[r²SCAN] Ti4CO5 (C2/m, monoclinic): mass per unit volume = 4.34 g/cm^3, energy above the convex hull of competing phases = 51 meV atom⁻¹, crystal binding energy relative to isolated atoms = 6.81 eV atom⁻¹, DOS(E_F) = 0.39 per eV per atom
[r2SCAN+U] V4Si4O13 (P-1): G = 55 GPa, E = 143 GPa